* TeSe [P212121], (010) surface, 13.1 Å film: hybrid DFT (HSE06) calculated bandgap 0.0 eV; vs measured: bulk Se0.5Te0.5 (alloy, P3121): optical gap 0.75 eV (approximate, nominal composition, optical absorption)
* Br6CuRu [C2/m], two-dimensional crystal, 1 layer: HSE06+D3(BJ) calculated bandgap 1.2 eV
* Al2Cu2IrPtZr2 [P-4m2]: hybrid DFT (HSE06) calculated bandgap 0.0 eV
* HgPbSe6Sn4 [C2/m]: DFT (r2SCAN) calculated bandgap 0.0 eV
* Pt2RhSc [C2/m]: HISS calculated bandgap 0.0 eV
* FIPb [P4/nmm], two-dimensional crystal, 1 layer: vdW-DF-cx calculated bandgap 2.3 eV
* Cu2NiSi [I-4m2]: hybrid DFT (HSE06) calculated bandgap 0.0 eV
* RbS2Sc, (11-20) slab, about 10 Å thick, with K for the outermost Rb: hybrid DFT (HSE06) calculated bandgap 2.7 eV